DFT results

Within PBEsol+D3(BJ), AgCsS (space group P6_3/mmc) (at the lattice parameters of RbAgS) is found to have a computed VBM–CBM gap of 1.14 eV.

Within r2SCAN meta-GGA, RhCoPd2As2 (space group P-4m2) is found to have a ΔHf of -0.37 eV/atom.

ZrGaAl2 (space group I4/mmm) (at 15 GPa) was studied in MACE-MPA-0 (machine-learned potential), where its V/N equals 15.3 Å3/atom.

Within HSE06 hybrid DFT, Li3PSe3S (space group Cm) is found to have a frequency of the lowest Γ-point optical mode (negative values denote imaginary frequencies) of 65.22 cm-1.

Within DFT (PBEsol), Au5Ni (space group Cmmm) (remark: without LO-TO splitting) is found to have a highest phonon wavenumber at q = 0 (without LO–TO splitting) of 168 cm-1.

LuBaTe2 (space group R-3m) was studied in DFT-LDA, where its electronic density of states near the Fermi level (within about 0.2 eV) equals 0.425 states/eV per atom and its avg. Fermi velocity vF equals 6.090 10⁵ m/s.

Within DFT (PBEsol), eta-Ti3N2 (space group R-3m) is found to have a frequency of the lowest Γ-point optical mode (negative values denote imaginary frequencies) of 139.7 cm-1, a basal-plane resistivity due to electron-phonon scattering at 300 K of 60.66 μΩ-cm, a phonon-limited electrical resistivity ρc at 300 K of 40.81 μΩ-cm, a dimensionless electron–phonon coupling λel-ph of 0.324 and a mean free path le of conduction electrons at 300 K of 4.942 nm.

TiMo2S4Se2 (space group P-3m1) was studied in PET-OMat-S (machine-learned potential) (remark: doubtful: it includes the strain energy of another functional's geometry), where its ΔHf equals -0.76 eV/atom.